the unimolecular decomposition of ZrS2(g) to ZrS(g) and S(g) was studied in ωB97M-V//ωB97X-D3(BJ) (remark: not checked against measurements; a ground state's spin is unsure; spin-contaminated), where its ΔE_diss(0 K) equals 5.02 eV.

the dissociation of adsorbed CHC(O)O into adsorbed CC(O)O and H on Ir(211) was studied in rev-vdW-DF2 (remark: the saddle has no imaginary mode on a rigid slab; the saddle is mainly another motion than the bond's breaking), where its length of the breaking C-H bond in the transition state equals 1.17 Å, its q_ads(TS), net Bader charge equals -0.73 e and its ZPE correction to E_a,fwd equals -0.07 eV.

an isolated pair of neutral Be and P atoms (lowest electronic state found) was studied in scalar-relativistic r2SCAN, where its energy of the next electron configuration found above the lowest at 1.3 Å separation equals 0.40 eV, its energy of the next electron configuration found above the lowest at 1.4 Å separation equals 0.20 eV, its energy of the next electron configuration found above the lowest at 1.5 Å separation equals 0.69 eV, its energy of the next electron configuration found above the lowest at 1.6 Å separation equals 0.81 eV and its energy of the next electron configuration found above the lowest at 1.8 Å separation equals 0.20 eV.

a pair of neutral Os and Au atoms in vacuum (lowest electronic state found, relative to the separate atoms) was studied in scalar-relativistic PBE0 (remark: not checked against measurements; lacks spin-orbit coupling, which matters here), where its interaction energy ΔE_int at 1.2 Å equals 125.4 eV, its interaction energy ΔE_int at 1.3 Å equals 79.40 eV, its interaction energy ΔE_int at 1.4 Å equals 50.42 eV, its interaction energy ΔE_int at 1.5 Å equals 31.88 eV, its interaction energy ΔE_int at 1.6 Å equals 19.83 eV and its interaction energy ΔE_int at 1.8 Å equals 6.869 eV.

Cu(CH3N(CH3)CH2C(CH3)O)(dmap) adsorbed on Cu(111) (dmap: 1-dimethylamino-2-propoxide) was studied in optB88-vdW//rev-vdW-DF2 (remark: the same calculation in rev-vdW-DF2 missed its lab check), where its formation energy with Cu(s), CH4(g), H2O(g), NH3(g) and H2(g) as reference species equals 8.15 eV.

Within transition-state theory on ωB97M-V//r2SCAN+rVV10, the ligand transfer F* + SOCl2 → Cl* + SOFCl, which hands Cl to a top In atom (originally bonded to 3 O and 3 F) on fluorinated (111) surface of cubic bixbyite In2O3, 3.4 F atoms/nm² (1.78 nm² cell) (remark: r2SCAN+rVV10 missed its lab check on barriers; a higher saddle may lie on the way; the barrier may be largely the molecule's release from another site; the products lie above the transition state) is found to have a log10 of the rate of passing over the activation barrier in s⁻¹ per available site, gas reactant at 1 Torr, 150 °C of -5.8, a log10 of the rate of passing over the activation barrier in s⁻¹ per available site, gas reactant at 1 Torr, 250 °C of -4.6, a log10 of the rate of passing over the activation barrier in s⁻¹ per available site, gas reactant at 1 Torr, 350 °C of -3.8, a log10(k/s⁻¹) from the adsorbed state at 150 °C of -4.5, a log10(k/s⁻¹) from the adsorbed state at 250 °C of -1.3 and a log10(k/s⁻¹) from the adsorbed state at 350 °C of 0.9.

A C atom (in C10H9Ru; bonded to 2 C and Ru, and to Pt of the surface) of the adsorbed product of the step RuCp2 → C10H9Ru* + H* (RuCp2 dissociates at a C-H bond of a ring) on bare Pt(111) (coverage 0.94 per nm²) was studied in RPBE ΔSCF on r2SCAN+rVV10 geometries (remark: not checked against measurements; the program warned about the relaxation's electronic state; the product may have lower forms), where its work-function-corrected C 1s BE shift (adsorbate-free surface Φ added) relative to C bonded to H, 2 C and Ru in gas-phase Ru(C5H5)2 equals -0.19 eV.

Within LAK ΔSCF on r2SCAN geometries, a Zn atom (neighbours O at 1.91, 1.95 and 2.01 Å; H at 1.66 Å; nearest metal Ga at 2.76 Å; 1.5 Å from the defect) at an O vacancy holding one H (charge +1; as H on metal; the missing O was bonded to 1 Ga and 3 Zn; nearest metals Zn at 1.5 Å, Zn at 2.1 Å, Zn at 2.1 Å, Ga at 2.4 Å and Zn at 3.4 Å) in a-Ga-Zn-O (cation ratio Ga:Zn = 1:5) (remark: not checked against measurements; a learned potential made the glass; without the cell's charged background, about 0.2 eV higher per unit of positive charge) is found to have a core-electron binding energy shift ΔCEBE of Zn 2p from the Zn mean in the defect-free film of 0.67 eV.

Within r²SCAN, an In atom (bonded to 6 O; 2.56 Å from the defect) at interstitial H (charge +1; as a hydroxyl; nearest metals Ga at 2.4 Å, In at 2.5 Å, Zn at 2.6 Å, In at 2.6 Å and Zn at 3.0 Å) in amorphous indium gallium zinc oxide with an atomic ratio of In:Ga:Zn = 2:1:1 (remark: not checked against measurements; a learned potential made the glass; without the cell's charged background, about 0.2 eV higher per unit of positive charge; with the core hole its sign may differ) is found to have an initial-state In 1s core-level binding energy shift relative to the In average in the defect-free film of 0.13 eV and an initial-state ΔBE(In 1s) vs. the same atom without the defect of 0.07 eV.

CH3OH(ads) → CH2OH(ads) + H(ads) on Mo(110) at a PhEt precoverage of 1.7 nm⁻² (1.75 nm² cell, PhEt: ethylbenzene) was studied in rev-vdW-DF2 (remark: the search may have missed a lower arrangement of the layer), where its length of the breaking C-H bond in the transition state equals 1.45 Å, its abs(ν_imag) at the TS, rigid slab equals 1074 cm⁻¹, its q_ads(TS), net Bader charge equals -0.42 e and its ZPE correction to E_a,fwd equals -0.17 eV.

Within HSE06 on r2SCAN geometries, an added Ca atom in a-Si3N4 (charge 0, mean over cells' lowest sites) (remark: not checked against measurements; a learned potential made the glass; the guest binds to a flaw of the glass in some cells) is found to have an insertion energy relative to an isolated Ca atom of -3.67 eV.

gaseous SiH2(vinyl) (name: dihydrido(vinyl)silicon) was studied in B2GP-PLYP-D3(BJ)//ωB97X-D3(BJ) (remark: not checked against measurements), where its IP_vert equals 7.77 eV, its IP_ad equals 7.05 eV, its vertical first electron affinity equals 0.76 eV, its AEA equals 1.22 eV and its anion vertical detachment energy equals 1.70 eV.

Within transition-state theory on RPBE//r2SCAN+rVV10, the reaction SiHCl(g) + H* → SiH2Cl* (insertion in a surface bond) at a surface Si atom on H-covered Si(001)-2×1 (2.36 nm² cell) (remark: not checked against measurements) is found to have a log10 of the gas-surface reaction rate in s⁻¹ per free site at a reactant gas pressure of 1 Torr and 400 °C of 1.9, a log10 of the gas-surface reaction rate in s⁻¹ per free site at a reactant gas pressure of 1 Torr and 600 °C of 1.9, a log10 of the gas-surface reaction rate in s⁻¹ per free site at a reactant gas pressure of 1 Torr and 800 °C of 1.9 and a log10 of the gas-surface reaction rate in s⁻¹ per free site at a reactant gas pressure of 1 Torr and 1000 °C of 2.0.

Within LAK on r2SCAN geometries, a Zn atom (bonded to 4 O; 3.53 Å from the defect) at an O vacancy (charge 0; the missing O was bonded to 1 In and 3 Ga; nearest metals In at 1.8 Å, Ga at 2.0 Å, Ga at 2.3 Å, Ga at 2.3 Å and Zn at 3.5 Å) in amorphous indium gallium zinc oxide with an atomic ratio of In:Ga:Zn = 2:3:1 (remark: such values missed their lab check; a learned potential made the glass) is found to have a ⁶⁷Zn quadrupolar coupling constant C_Q of 23.9 MHz.

An O atom (neighbours Ga at 1.83 Å (which has 4 O), Zn at 1.86 Å (3 O), Ga at 1.92 Å (3 O); 2.27 Å from the defect) at an O vacancy (charge 0; the missing O was bonded to 1 In, 1 Ga and 1 Zn; nearest metals Ga at 1.5 Å, In at 1.9 Å, Zn at 2.2 Å, Ga at 3.3 Å and Ga at 3.4 Å) in reduced-density amorphous InGaZnO4 (ρ = 4.75 g cm⁻³) was studied in r2SCAN ΔSCF (remark: not checked against measurements; a learned potential made the glass), where its core-electron binding energy shift ΔCEBE of O 1s from the O mean in the defect-free film equals 0.20 eV.

Within a collision-limit estimate on CCSD(T)//PBE0-D3(BJ), the gas-phase reaction SiF3(hmds) → SiF3 + hmds (hmds: bis(trimethylsilyl)amido) (remark: not checked against measurements) is found to have a log₁₀ of the upper-bound high-pressure-limit rate coefficient in s⁻¹ at 200 °C of -37.2, a log₁₀ of the upper-bound high-pressure-limit rate coefficient in s⁻¹ at 300 °C of -27.1 and a log₁₀ of the upper-bound high-pressure-limit rate coefficient in s⁻¹ at 400 °C of -20.0.

Within LAK, Ir2Si [Pnma] (r2SCAN structure, axes b < a < c) is found to have a ρ₀λ product along a (constant mean free path approximation) of 16.0 ×10⁻¹⁶ Ω m², a resistivity–mean free path product for transport along b, constant-λ approximation of 15.9 ×10⁻¹⁶ Ω m², a product of bulk resistivity and electron mean free path for current along c, with constant mean free path of 24.5 ×10⁻¹⁶ Ω m² and a resistivity-mean free path product ρλ in the constant-λ approximation (from the orientationally averaged conductivity) of 18.0 ×10⁻¹⁶ Ω m².

The reaction [C6H5N]H* + MoCp2H2 → [C6H5N]MoH(C5H5)2* + H2 (MoCp2H2 = bis(cyclopentadienyl)dihydridomolybdenum) at a full inhibitor layer of aniline (bound by aniline → C6H6N* + ½ H2; 4.5 per nm²), less one molecule per cell, on bare TiN(100) (1.78 nm² cell, gas at 10 Pa) was studied in transition-state theory on rev-vdW-DF2//r2SCAN+rVV10 (remark: not checked against measurements; a higher saddle may lie on the way; a spectator ligand has slipped on or left its metal; an unconfirmed saddle; with estimated vibrations), where its Arrhenius activation energy referenced to the adsorbed state at 250 °C equals 3.52 eV, its log10 k_fwd (k_fwd in s⁻¹, adsorbed reactant) at 250 °C equals -21.6 and its log10 of the reactive sticking coefficient at 250 °C equals -36.0.

Within scalar-relativistic r2SCAN, a pair of neutral Mg and Al atoms in vacuum (lowest electronic state found, spin-unrestricted) is found to have a ⟨S²⟩ at 2.4 Å of 0.82 and a ⟨S²⟩ at 2.6 Å of 0.82.

Within CCSD(T)//ωB97X-D3(BJ), the gas-phase proton-transfer reaction SiH2Cl2 + HN(CH3)2 → SiHCl2N(CH3)2 + H2 (remark: the same calculation in ωB97M-V missed its lab check on activation energies) is found to have a Δ‡H at 298 K (singlet PES, referenced to separated reactants) of 118.8 kJ mol⁻¹.

Within PW6B95-D3(BJ)//ωB97X-D3(BJ), the gas-phase reaction C6H5NH2 + cyclo[OSiH2OSiH2] → C6H5NHSiH2OSiH2OH (second reactant: a molecular model of a siloxane ring of two Si; surface modeled: silica) (remark: not checked against measurements) is found to have a ΔH_rxn at 298 K of -91.5 kJ mol⁻¹.

Within ωB97M-V/SMD//B3LYP-D4, the wet-etch step in which aqueous OH⁻ breaks the Ga-As bond of the GaAs cluster model Ga(OH)2(H2O)-AsH2 (6 further explicit waters, etchant at 1 mol/L, hydrolysis) (remark: this method missed its lab check; rough, as its top isn't a saddle; the metal has fewer neighbors than in many solids, so may react far more easily than its film; the metal may hold too few waters; ωB97M-V's barriers on metals are below measured ones) is found to have a Gibbs free energy barrier at 25 °C (largest rise from the reactants or any preceding minimum) of 76.9 kJ mol⁻¹ and a log10(k_Eyring/s⁻¹) per bond at 25 °C with 1 mol/L etchant of -0.7.

Within transition-state theory on rev-vdW-DF2//r2SCAN+rVV10, the reaction MoOCl4 → MoOCl3* + Cl* at a full inhibitor layer of butanal (bound by butanal → C4H7O* + ½ H2; 4.0 per nm²), less one molecule per cell, on bare W(110) surface (1.48 nm² cell, gas at 10 Pa) (remark: not checked against measurements; from a constrained structure, not a true saddle; the inhibitors move aside, over an unknown barrier; with estimated vibrations) is found to have an Arrhenius activation energy referenced to the adsorbed state at 400 °C of 0.32 eV, a log10 k_fwd (k_fwd in s⁻¹, adsorbed reactant) at 400 °C of 10.8, a log10 k_r (reverse reaction, k_r in s⁻¹) at 400 °C of 9.7 and a base-10 logarithm of the per-site forward rate in s⁻¹ at 400 °C, assuming no reverse reaction of 4.1.

The reaction [C2H5O]* + HfCl4 → Cl* + [C2H5O]HfCl3 at a full inhibitor layer of ethanol (bound by EtOH → C2H5O* + H*; 5.1 per nm²) on clean (001) surface of C54-type TiSi2 (1.57 nm² cell) was studied in r2SCAN+rVV10 (remark: the slab has a lower form), where its d(Hf–O) of the reacting pair at the TS equals 2.14 Å, its d(Hf–Cl) of the reacting pair at the TS equals 3.01 Å and its d(Cl–Si) of the reacting pair at the TS equals 2.19 Å.

a 4-atom Mo cluster on bare θ-TaN(0001), ending in Ta (lowest form found, unreacted with the surface) was studied in RPBE (remark: the same calculation in r2SCAN+rVV10 missed its lab check), where its E_b/n relative to isolated adatoms (positive = attractive) equals 0.40 eV, its dissociation energy for loss of one atom as an isolated adatom equals 0.68 eV, its ΔE per atom relative to bulk metal equals 0.49 eV, its E_b/n relative to isolated gas-phase atoms (positive = bound) equals 5.16 eV and its dissociation energy into adsorbed 2-atom and 2-atom clusters equals 0.19 eV.

Within r2SCAN+rVV10, a 5-atom Ni cluster on bare tetragonal W2N(001), of the β-Mo2N type (unreacted with the surface) (remark: this method missed its lab check; rests on an intact structure that is metastable against reacting with the surface; the slab's magnetism may be an artefact; the surface is metastable, as it has a lower form) is found to have an energy of the heaped or upright form less the flat-lying form of 1.45 eV.

the gas-phase reaction B(allyl)Me2 → BMe2 + allyl was studied in r2SCAN-D4//PBE0-D3(BJ) (remark: not checked against measurements), where its BDE_298 equals 324.8 kJ mol⁻¹.

the reaction Hf(N(CH3)2)2N* → Hf(N(CH3)2)2* + N* on Hf/N-terminated HfN(100) was studied in harmonic transition-state theory on rev-vdW-DF2 (remark: this method missed its lab check on barriers; the program warned about an electronic state), where its log10 k_fwd (s⁻¹) at 200 °C equals -19.4, its log10 k_fwd (s⁻¹) at 300 °C equals -13.7, its log10 k_fwd (s⁻¹) at 400 °C equals -9.6 and its log10 of the reverse rate constant in s⁻¹ at 300 °C, per site at unit coverages equals 8.2.

a free-standing (110) film of 16 cation layers cut from zinc blende (F-43m) GaN (indexed on a 4.5 × 4.5 × 4.5 Å cell, bare) was studied in r2SCAN+rVV10 (remark: not checked against measurements), where its mean surface M–(μ_3-N) bond distance equals 1.88 Å and its average Bader charge on surface N atoms bonded to 3 cations equals -1.52 e.

Within ωB97M-V//r2SCAN+rVV10, tris(tert-butoxy)(hydroxy)silane adsorbed on amorphous SiO2 with 4.1 OH per nm² (1.45 nm² cell) (remark: not checked against measurements; one patch of a glass that a learned potential made; the slab has a lower form) is found to have an energy change on adsorption of the intact molecule (negative if bound) of -1.57 eV.

The reaction O-H* + Hf(MeCp)2Me(OMe) → O-Hf(MeCp)2Me* + MeOH (Hf(MeCp)2Me(OMe) = methoxo(methyl)bis(methylcyclopentadienyl)hafnium) at a full inhibitor layer of aniline (bound by aniline + OH* → C6H6N* + H2O; 4.2 per nm²), less one molecule per cell, on a-HfO2 with a surface OH coverage of 6.7 per nm² (1.19 nm² cell, gas at 10 Pa) was studied in transition-state theory on optB88-vdW//r2SCAN+rVV10 (remark: not checked against measurements; a surface atom is drawn up, over an unknown barrier; an unconfirmed saddle; one patch of a glass that a learned potential made; with estimated vibrations), where its log₁₀ of the net reaction rate per surface site (s⁻¹) at 150 °C, side reactions ignored equals -15.1, its log₁₀ of the net reaction rate per surface site (s⁻¹) at 250 °C, side reactions ignored equals -13.0 and its log₁₀ of the net reaction rate per surface site (s⁻¹) at 350 °C, side reactions ignored equals -11.6.

Within HSE06 on r2SCAN geometries, an O atom (neighbours Ga at 1.90 Å (which has 3 O), Ga at 1.90 Å (5 O), Ga at 1.91 Å (4 O); H at 2.21 Å; 1.67 Å from the defect) at an O vacancy holding one H (charge -1; as H on metal; the missing O was bonded to 3 Ga; nearest metals Ga at 1.8 Å, Ga at 1.9 Å, Ga at 2.3 Å, Zn at 3.1 Å and Zn at 3.2 Å) in a-Ga-Zn-O (cation ratio Ga:Zn = 1:1) (remark: such values missed their lab check; a learned potential made the glass; metals trap two of the electrons, and in HSE06 such forms are almost never as stable as charge +1) is found to have a ¹⁷O quadrupolar coupling constant C_Q of 4.67 MHz and an asymmetry parameter η of the electric field gradient tensor of 0.79.